According to MACE-MPA-0+D3(BJ) (machine-learned potential), GeCu2O4 (C2/c) (+2.4% uniaxial strain along [100], other dimensions held) has a strain energy of 4.991 meV/atom and a uniaxial stress (tension positive) of 5.967 GPa.

According to PBEsol, Zn3Al2S5Se (R3) has a lowest zone-center optical phonon frequency (negative if imaginary) of 74.94 1/cm, an average high-frequency dielectric constant of 5.755, a directionally averaged long-wavelength refractive index of 2.399 and a n_e − n_o of 0.024.

According to LDA, CdZnTe2 (Pmm2) (remark: doubtful: it includes the strain energy of another functional's geometry) has an enthalpy of formation of -0.3 eV/atom.

At the PBEsol level, NaBaLaBr6 (P3) shows a lowest zone-center optical phonon frequency (negative if imaginary) of 51.75 1/cm.

According to HSE06, MgZr3N (Pmmm) (-3.6% uniaxial strain along [100]) (remark: without LO-TO splitting) has an ω_max(Γ) of 630 1/cm.

At the rVV10 level, Sn7Se2Te5 (C2/m) (remark: doubtful: it includes the strain energy of another functional's geometry) shows an enthalpy of formation of -0.3 eV/atom.

At the PBEsol level, La2Co5PtAl4 (Cmmm) shows a ν_H of 0.272, a longitudinal sound velocity v_l (polycrystalline) of 5.455 km/s, a v_t (polycrystal) of 3.053 km/s and a θ_D^el of 406.3 K.

At the r2SCAN level, Ca2AuO2Br (R-3m) (-4.5% biaxial strain in the (0001) plane) shows an atomic volume of 19 Å³ per atom.

According to PBEsol, Ag4Au2TaNbSe3S5 (Pm) has an average high-frequency dielectric constant of 6.183 and a directionally averaged long-wavelength refractive index of 2.487.

According to r2SCAN, BeHgGe2As4 (I-42m) (remark: without LO-TO splitting) has an ω_max(Γ) of 504 1/cm.

At the QSGW level, Mg2SeTe (P3m1) shows a computed minimum direct energy gap of 3.729 eV.

According to PBEsol, Zr4InAl (P-6m2) has a lowest zone-center optical phonon frequency (negative if imaginary) of 76.40 1/cm, an ab-plane electron-phonon resistivity at 300 K of 98.71 micro-ohm cm, a phonon-induced electrical resistivity in the c direction at 300 K of 44.59 micro-ohm cm, an electron-phonon coupling constant λ of 0.765 and an electronic MFP λ_e (T = 300 K) of 1.971 nm.

According to r²SCAN+SOC, SrZn2GeSi (Fmm2) has a density of states within about 0.4 eV of the Fermi energy of 0.174 states/eV per atom.

According to MACE-MPA-0+D3(BJ) (machine-learned potential), Sc4O4IBr3 (Cm) has a maximum phonon frequency at Γ (simulation cell) of 572.5 1/cm.

At the PBEsol level, AlB2N3 (P3m1) (+2% biaxial strain in the (11-20) plane) (remark: without LO-TO splitting) shows an ω_max(Γ) of 1113 1/cm.

According to r²SCAN+D3(BJ)-ATM, Rb4H2O2BrCl (Pm) has a maximum phonon frequency at Γ (simulation cell) of 3770 1/cm and an enthalpy of mixing ΔH_mix from the P21/m end members Rb2HOBr and Rb2HOCl of 2.323 meV/atom.

At the PBEsol level, K2SrSnTe4 (I-42m) (-1.5% uniaxial strain along [100]) shows a strain energy of 0.745 meV/atom and a uniaxial stress (tension positive) of -0.462 GPa.

According to MGGAC, CaHgSe2 (R-3m) has a computed energy gap of 1.7 eV.

At the HSEsol level, AuPdCuSn (I-4m2) shows a computed energy gap of 0.0 eV.

When unstrained ZnTe (F-43m) is measured, the band gap is 2.26 eV (298 K). At the PBEsol level, sphalerite ZnTe (+3% shear strain between [110] and [001]) shows a computed minimum direct energy gap of 1.129 eV.

According to HSE06, SrMgS2O8 (P-3m1) has a computed energy gap of 7.8 eV.

According to r2SCAN, Al6P5As (P3m1) has a lowest zone-center optical phonon frequency (negative if imaginary) of 60.20 1/cm, an average lattice thermal conductivity at 300 K of 59.14 W m⁻¹ K⁻¹, a phonon thermal conductivity κ_ph in the plane normal to c at 300 K of 72.40 W m⁻¹ K⁻¹ and a directionally averaged lattice thermal conductivity at 300 K without isotope scattering of 59.14 W m⁻¹ K⁻¹.

At the HSE06 level, TiIrGe (P-6m2) (+0.75% uniaxial strain along [0001]) shows a density of states within about 0.2 eV of the Fermi energy of 0.523 states/eV per atom, a Fermi velocity averaged over the Fermi surface of 5.371 10⁵ m/s, a strain energy of 0.744 meV/atom and a uniaxial stress (tension positive) of 2.275 GPa.

At the PET-OMAD-S (machine-learned potential) level, InGa6As5Sb2 (Imm2) (+2% biaxial strain in the (001) plane) shows a strain energy of 4.787 meV/atom and a mean in-plane stress (negative in compression) of 1.501 GPa.

At the PBEsol level, SnGe3S8 (C2) shows an average high-frequency dielectric constant of 6.084 and a directionally averaged long-wavelength refractive index of 2.467.

According to MS1, Gd2Rh6BC (Fm-3m) has a density of states within about 0.2 eV of the Fermi energy of 0.512 states/eV per atom, a near-E_F spin polarization of 22.22 % and a maximum site-projected spin moment of 6.886 Bohr magnetons.

According to LDA, V2Se5 (P21/m) has a magnetic moment per atom of 0.2 μB/atom.

According to HISS, Sc6In3PN2 (C2/m) has an atomic volume of 18 Å³ per atom.

According to SOGGA11, CdHgS2 (Pmc21) has a maximum phonon frequency at Γ (simulation cell) of 257.4 1/cm.

According to EAM (force field), MgZrFe4 (F-43m) (remark: without LO-TO splitting) has an ω_max(Γ) of 376 1/cm.

According to MACE-MPA-0 (machine-learned potential), MgLa3Y2 (P4/mmm) (-1.5% uniaxial strain along [110]) has a lowest zone-center optical phonon frequency (negative if imaginary) of 49.33 1/cm.

According to r²SCAN+D3(BJ), beta-AuSe (C2/m) has a shortest Se–X distance (X in the first shell) of 2.429 Å and a longest Se–neighbour distance in the first coordination sphere of 2.498 Å.